Simulation summary

| compound | symmetry | case | method | result |
|---|---|---|---|---|
| La6CoAg2N | P21/c | - | r2SCAN | 5d-projected electron count per La site in the occupied bands 2.1; occupied La 5d band center relative to the Fermi level -1.56 eV; 4f-projected electron count per La site in the occupied bands 0.2; occupied La 4f band center relative to the Fermi level -1.51 eV; 3d-projected electron count per Co site in the occupied bands 8.0; occupied Co 3d band center relative to the Fermi level -1.64 eV |
| K2HgGeSe4 | I-42m | - | r2SCAN+rVV10 | n-type DOS effective mass 0.43 m₀; CB effective density of states at 300 K 7.2e+18 cm^-3; splitting between the lowest and second-lowest conduction bands 1.93 eV; hole effective mass 1.4 m₀; m_h* (DOS) 7.0 m₀; valence band effective density of states N_v at 300 K 4.6e+20 cm^-3 |
| Mg₄Cu | I4/m, #87 | - | r2SCAN | optical absorption per unit volume of a small spherical particle in water between 400 and 700 nm 6.0 μm²/μm³; optical absorption per unit volume of a small spherical particle in water between 700 and 1350 nm 1.8 μm²/μm³ |
| Sc₄C₃ | I4̄3d, #220 | - | r2SCAN shifted to the HSE06 gap | direct absorption coefficient at 589 nm 21 per μm; photovoltaic efficiency limit of a 0.5 μm film from direct optical transitions 31.2 % |
| Sr₂FeMoO₆ (strontium iron molybdenum oxide) | C2/m, #12 | - | r2SCAN+U | reflection dip wavelength λ_dip 700 nm; reflectance at the dip 8 % |
| Ba4Cu3TiO9 | Pm-3n | - | r2SCAN | shear modulus 63.0 GPa; tensile modulus 163 GPa; ν 0.29; mass per unit volume 6.33 g cm⁻³; hydrostatic bulk modulus 131 GPa; universal anisotropy index (5G_V/G_R + K_V/K_R − 6) 0.01 |
| InGaMo₂O₈ | P3̄m1, #164 | - | r2SCAN | r2SCAN-calculated gap in the absence of spin-orbit effects 3.37 eV |
| PN₄H₈Cl | Pbcn, #60 | - | r2SCAN+rVV10 | electron effective mass along the b axis 0.47 m₀; electron effective mass along a 0.49 m₀; electron effective mass along c 0.50 m₀ |
| Rb₂PbCeSe₄ | P2/m, #10 | - | r2SCAN+rVV10 | 4f-projected electron count per Ce site in the occupied bands 1.0; band center ε_4f − E_VBM of occupied Ce states -0.97 eV; 4p-projected electron count per Se site in the occupied bands 4.7; band center ε_4p − E_VBM of occupied Se states -1.67 eV |
| K₂WOCl₅ | I4mm, #107 | - | r2SCAN+U+rVV10 | splitting between the top valence band and the next same-spin band 0.34 eV |
| Sc2Mg3Ag4 | P-3m1 | - | r2SCAN | first-neighbor distance r(Ag–Ag) 2.81 Å; nearest-neighbour bond length d(Mg–Ag) 2.83 Å; nearest-neighbour bond length d(Sc–Ag) 2.85 Å |
| KCuHF₆ | P1, #1 | - | r2SCAN | ⟨V_Bader⟩(K) 19.9 Å³; ⟨V_Bader⟩(Cu) 6.4 Å³; ⟨V_Bader⟩(H) 0.8 Å³; ⟨V_Bader⟩(F) 14.6 Å³ |
| HfZrFeRh | F-43m | - | r2SCAN | imaginary part of the interband dielectric function at 0.5 eV 50; imaginary part of the interband dielectric function at 0.75 eV 33; imaginary part of the interband dielectric function at 1 eV 31; imaginary part of the interband dielectric function at 1.25 eV 29; imaginary part of the interband dielectric function at 1.5 eV 21; imaginary part of the interband dielectric function at 2 eV 19 |
| Ru2MoSi | P4/mmm | 99Ru Mössbauer spectrum | r2SCAN | Ru Mössbauer shift δ (w.r.t. Ru metal) -0.18 mm/s; e²qQ for Ru 0.11 mm/s; principal component of the electric field gradient at the ruthenium site 1.44 ×10²¹ V/m²; Ru quadrupolar asymmetry parameter η_Q 0.00 |
| BaMg₂Cu | Cmcm, #63 | - | r2SCAN | average QTAIM charge of Ba 1.02 e; average QTAIM charge of Mg 0.81 e; average QTAIM charge of Cu -2.63 e |
| Pt3AuO6 | Cmmm | - | r2SCAN | net magnetic moment μ 0.08 μ_B/atom |